DFT results

2H-aluminium nitride, boron dopant on an aluminum site neighboring a lithium dopant on an aluminum site (B(Al)–Li(Al)), charge -1, spin 1/2, about C1 symmetry, nucleus: Li with 3 N at 1.94 to 1.97 Å, part of the defect, 2.47 Å from the atom with the most spin; r2SCAN on HSE06 geometries; a_iso(⁷Li) -6.32 MHz; dipolar HFCC A_dip of ⁷Li (A∥ = A_iso + 2A_dip) 2.28 MHz; CQ(⁷Li) -0.39 MHz; site spin magnetisation (Voronoi-cell integration) 0.019 electrons
wurtzite gallium mononitride, iron dopant on a gallium site neighboring a lithium dopant on a gallium site (Fe(Ga)–Li(Ga)), charge 0, spin 5/2, about C1 symmetry, nucleus: Li with 4 N at 1.93 to 2.30 Å, part of the defect, 3.17 Å from the atom with the most spin; PBEsol on HSE06 geometries (remark: the ground state is unsure; may be spin-contaminated; not a gapped ground state in this method); a_iso(⁷Li) -0.66 MHz; dipolar HFCC A_dip of ⁷Li (A∥ = A_iso + 2A_dip) -0.50 MHz; site spin magnetisation (Voronoi-cell integration) 0.022 electrons